PtRhV₄ (F4̄3m)
functional: SCAN
remark: doubtful: it includes the strain energy of another functional's geometry
energy of formation: -0.37 eV per atom

Pb₇S₅Se₂ (R3̄m)
functional: DFT (PBEsol)
energy of formation: -0.55 eV per atom

In₃S₄ (C2/m)
functional: MS0
energy of formation: -0.51 eV per atom

As₄Ru (C222₁)
functional: DFT (PBEsol)
energy of formation: -0.19 eV per atom

AuIn₂Ni₃ (P6/mmm)
functional: DFT (PBEsol)
energy of formation: -0.05 eV per atom

Br₄HgLi₂ (Aem2)
functional: DFT (PBEsol)
energy of formation: -1.17 eV per atom

Au₂CuPd₇Sn₂ (Cm)
functional: hybrid DFT (HSE06)
remark: doubtful: it includes the strain energy of another functional's geometry
energy of formation: -0.44 eV per atom

Cr₄Fe (I4/m)
functional: DFT (r2SCAN)
energy of formation: 0.34 eV per atom

CrWP8 (C2)
functional: hybrid DFT (HSE06)
remark: doubtful: it includes the strain energy of another functional's geometry
energy of formation: -0.23 eV per atom

Au₂CdGa₂La (P3̄m1)
functional: PET-OMat-S (machine-learned potential)
energy of formation: -0.55 eV per atom

N₂ZnZr (I4₁/amd)
functional: hybrid DFT (HSE06)
remark: doubtful: it includes the strain energy of another functional's geometry
energy of formation: -1.00 eV per atom

CrMn₃V₂ (R3̄m)
functional: DFT (PBEsol)
energy of formation: -0.09 eV per atom

AlGa₃NP₃ (R3m)
functional: DFT (r2SCAN)
energy of formation: -0.42 eV per atom

Ir₅Pt (Cmmm)
functional: SevenNet-l3i5 (machine-learned potential)
energy of formation: 0.03 eV per atom

F₂GaH₄Lu (I4/mmm)
functional: DFT (r2SCAN)
energy of formation: -1.23 eV per atom

CaFeNiSi₂ (F222)
functional: SevenNet-0 (machine-learned potential)
energy of formation: -0.59 eV per atom

ErCr2Ga2 (I4/mmm)
functional: DFT (r2SCAN)
remark: doubtful: it includes the strain energy of another functional's geometry
energy of formation: -0.24 eV per atom

Cr₅Cu (P4/mmm)
functional: r2SCAN+rVV10
energy of formation: 0.42 eV per atom

Al₂NiRu (P4/mmm)
functional: GAM
energy of formation: -0.70 eV per atom

Cd₂MgSe₄Zn (P4̄2m)
functional: GAM
energy of formation: -0.60 eV per atom

CMoN₅NbW₄ (Pm)
functional: MACE-MPA-0 (machine-learned potential)
energy of formation: -0.35 eV per atom

Hg₂MgPb₂Te₅ (Imm2)
functional: SevenNet-0+D3(BJ) (machine-learned potential)
energy of formation: -0.27 eV per atom

Bi₂STe₂ (P2/m)
functional: rev-vdW-DF2
energy of formation: -0.27 eV per atom

BiSSeSr (R3m)
functional: DFT (PBEsol)
energy of formation: -1.02 eV per atom

NbTe₄W, sheet
functional: DFT (r2SCAN)
energy of formation: -0.27 eV per atom

C₆H₁₂Se₂ (P1̄)
functional: PET-MAD-S 1.6 (machine-learned potential)
remark: doubtful: it includes the strain energy of another functional's geometry
energy of formation: -0.07 eV per atom

PPd₆Te₂ (I4mm)
functional: PET-MAD-S 1.6 (machine-learned potential)
energy of formation: -0.26 eV per atom

Ge₂O₆SnTi (Fm3̄m)
functional: DFT (PBEsol)
energy of formation: -1.56 eV per atom

BaClPSr (R3m)
functional: DFT (LDA)
remark: doubtful: it includes the strain energy of another functional's geometry
energy of formation: -1.76 eV per atom

AlCdZr₂ (P4/mmm)
functional: DFT (PBEsol)
energy of formation: -0.34 eV per atom

GaO₄P (P6₂22)
functional: MACE-MPA-0 (machine-learned potential)
energy of formation: -2.27 eV per atom
experiment: GaO4P (trigonal, P3121): formation enthalpy -1413 kJ/mol, or -2.441 eV/atom

Cd₂CuC₁₀N₄O₈H₁₄Cl₄ (P1̄)
functional: BEEF-vdW
energy of formation: -0.60 eV per atom